Simulation summary

Q: What does r2SCAN meta-GGA give for Mg₁₁Cu₄Zn₉ (space group Cmmm)?
A: The Bader volume averaged over Mg sites is 6.4 Å³, the Bader volume averaged over Cu sites is 23.1 Å³ and the Bader volume averaged over Zn sites is 26.3 Å³.

Q: What does r2SCAN+U give for Ca₂ZnPuO₆ (space group P2₁/c)?
A: The Bader volume averaged over Ca sites is 11.8 Å³, the Bader volume averaged over Zn sites is 8.8 Å³, the Bader volume averaged over Pu sites is 13.5 Å³ and the Bader volume averaged over O sites is 13.5 Å³.